First-principles data

With r²SCAN, we obtain for an O vacancy with added Cl near the interface of amorphous Al2O3 on amorphous InGaZnO4 (0.4 Å into the amorphous Al2O3 from interface 2) (remark: one site in one model; not checked against measurements) an energy required to remove the Cl atom to a free neutral atom at fixed defect charge +1 of 3.16 eV.